Calculated properties

cadmium scandium oxide Cd3Sc2O6 (C2/m, monoclinic) | DFT-r2SCAN | cell volume per atom 13.1 Å3/atom
BAs, doped with 10^17 cm⁻³ Be, grown at 900 °C with anion share 1 | HSE (25% exact exchange, 33% in cubic BN) | acceptor energy level 0.0488 eV
lanthanum technetium silicide LaTcSi (P4/nmm, tetragonal), (001) face | DFT-r2SCAN | work function 2.00 eV
high-k/metal gate stack of TaC over 2.5 nm HfO2 over 0.5 nm SiO2 with 3 N incorporated in the oxygen plane and 1 Mo in the contact plane | DFT-PBE | ideal work of separation 6.44 J m⁻²
(210) A15 Nb3Rh surface | DFT-PBE | surface energy 2.49 J m⁻²
(100) rock-salt zirconium monosulfide surface (Fm-3m, cubic) | DFT-PBE | work function 3.27 eV
LaCu3Zn2 (P6/mmm), (10-10) surface | DFT-r2SCAN | surface energy 1.13 J m⁻²
palladium deposited at 0.5 monolayers per second on the (100) face of palladium at 385 K | DFT-PBE | intralayer diffusion barrier 0.730 eV | downward interlayer diffusion barrier 0.856 eV